First-principles data

SnO$_2$ (tin oxide) (I4/m, No. 87), (100) slab, 10.7 Å thick layer; PBEsol; surface formation energy 0.87 J/m2